| crystal | space group | theory | result |
|---|---|---|---|
| HfZrGe | No. 139 | r2SCAN | Zr quadrupolar coupling constant CQ (absolute value) 26.9 MHz; max. NQR freq. (Zr) 8.06 MHz; EFG Vzz (Ge) -1.41 ×10²¹ V/m²; Ge quadrupolar asymmetry parameter ηQ 0.00; Ge quadrupolar coupling constant CQ (absolute value) 6.69 MHz; max. NQR freq. (Ge) 1.11 MHz |
| K2Cr3Cl2F6 | P21/c | r²SCAN+U | Cl quadrupolar coupling constant CQ (absolute value) 9.59 MHz; max. NQR freq. (Cl) 5.27 MHz |
| CrSnTaO6 | No. 163 | r²SCAN+U | O quadrupolar coupling constant CQ (absolute value) 4.24 MHz; max. NQR freq. (O) 1.13 MHz |
| TlAgSrF6 | No. 102 | r2SCAN | Sr quadrupolar coupling constant CQ (absolute value) 38.2 MHz; max. NQR freq. (Sr) 6.35 MHz |
| Li2CuCl3 | No. 44 | r2SCAN | Cu quadrupolar coupling constant CQ (absolute value) 1.47 MHz; max. NQR freq. (Cu) 0.781 MHz |
| LaVSe4 | No. 2 | r²SCAN+rVV10 | V quadrupolar coupling constant CQ (absolute value) 3.11 MHz; max. NQR freq. (V) 0.653 MHz |
| NaLa(SO4)2 | P-1 | r2SCAN | La quadrupolar coupling constant CQ (absolute value) 15.9 MHz; max. NQR freq. (La) 3.10 MHz |
| NaGa(TeO3)2 | No. 61 | r2SCAN | Ga quadrupolar coupling constant CQ (absolute value) 15.6 MHz; max. NQR freq. (Ga) 8.26 MHz |
| Li2BeB2O5 | No. 15 | r2SCAN | Be quadrupolar coupling constant CQ (absolute value) 0.119 MHz; max. NQR freq. (Be) 0.067 MHz; EFG Vzz (B) 2.71 ×10²¹ V/m²; B quadrupolar asymmetry parameter ηQ 0.45; B quadrupolar coupling constant CQ (absolute value) 2.66 MHz; max. NQR freq. (B) 1.37 MHz |
| SrCaPd10 | Pmmm | r2SCAN | Ca quadrupolar coupling constant CQ (absolute value) 2.62 MHz; max. NQR freq. (Ca) 0.561 MHz |
| C16H10Cl2N2O4 | No. 14 | r²SCAN+rVV10 | Cl quadrupolar coupling constant CQ (absolute value) 67.6 MHz; max. NQR freq. (Cl) 33.8 MHz |
| LaCuGa3 | No. 119 | r2SCAN | Cu quadrupolar coupling constant CQ (absolute value) 16.0 MHz; max. NQR freq. (Cu) 7.98 MHz |
| Ba2Cu2PaS5 | No. 12 | r2SCAN | Cu quadrupolar coupling constant CQ (absolute value) 12.7 MHz; max. NQR freq. (Cu) 6.51 MHz |
| ZrTi5Al3 | No. 193 | r2SCAN | Al quadrupolar coupling constant CQ (absolute value) 3.42 MHz; max. NQR freq. (Al) 0.930 MHz |
| MgHfPd3 | No. 8 | r2SCAN | Hf quadrupolar coupling constant CQ (absolute value) 560 MHz; max. NQR freq. (Hf) 119 MHz |
| GdScS2I2 | No. 25 | r²SCAN+rVV10 | Sc quadrupolar coupling constant CQ (absolute value) 4.85 MHz; max. NQR freq. (Sc) 1.04 MHz |
| Ca2ZnMoO6 | No. 14 | r2SCAN | Zn quadrupolar coupling constant CQ (absolute value) 3.88 MHz; max. NQR freq. (Zn) 1.15 MHz; EFG Vzz (Mo) -1.14 ×10²¹ V/m²; Mo quadrupolar asymmetry parameter ηQ 0.09; Mo quadrupolar coupling constant CQ (absolute value) 0.608 MHz; max. NQR freq. (Mo) 0.182 MHz |
| kesterite Cu2ZnGeS4 | No. 82 | r2SCAN | Ge quadrupolar coupling constant CQ (absolute value) 0.454 MHz; max. NQR freq. (Ge) 0.076 MHz; EFG Vzz (S) 12.4 ×10²¹ V/m²; S quadrupolar asymmetry parameter ηQ 0.25; S quadrupolar coupling constant CQ (absolute value) 20.8 MHz; max. NQR freq. (S) 10.5 MHz |
| MnIrS3 | No. 148 | r2SCAN | S quadrupolar coupling constant CQ (absolute value) 12.1 MHz; max. NQR freq. (S) 6.16 MHz |
| Zr2RuPtBi2 | No. 122 | r2SCAN | Ru quadrupolar coupling constant CQ (absolute value) 5.25 MHz; max. NQR freq. (Ru) 1.58 MHz; EFG Vzz (Bi) -23.4 ×10²¹ V/m²; Bi quadrupolar asymmetry parameter ηQ 0.74; Bi quadrupolar coupling constant CQ (absolute value) 239 MHz; max. NQR freq. (Bi) 38.0 MHz |
| Tb2Ni2Al | No. 71 | r2SCAN | Al quadrupolar coupling constant CQ (absolute value) 6.67 MHz; max. NQR freq. (Al) 1.88 MHz |
| BaCaPd2P2 | No. 164 | r2SCAN | Ca quadrupolar coupling constant CQ (absolute value) 0.725 MHz; max. NQR freq. (Ca) 0.155 MHz; EFG Vzz (P) -4.44 ×10²¹ V/m²; P quadrupolar asymmetry parameter ηQ 0.00 |
| NaHgInCl6 | No. 163 | r²SCAN+rVV10 | In quadrupolar coupling constant CQ (absolute value) 3.86 MHz; max. NQR freq. (In) 0.644 MHz; EFG Vzz (Cl) -11.7 ×10²¹ V/m²; Cl quadrupolar asymmetry parameter ηQ 0.46; Cl quadrupolar coupling constant CQ (absolute value) 23.2 MHz; max. NQR freq. (Cl) 12.0 MHz |
| LaCuGa2Si | No. 44 | r2SCAN | Cu quadrupolar coupling constant CQ (absolute value) 14.9 MHz; max. NQR freq. (Cu) 7.47 MHz; EFG Vzz (Si) -2.66 ×10²¹ V/m²; Si quadrupolar asymmetry parameter ηQ 0.06 |